First-principles data

At the r2SCAN level, Fe2MnNb2Si (#63) shows an energy gain of the FM state over the most stable alternative spin configuration of -35 meV per magnetic atom.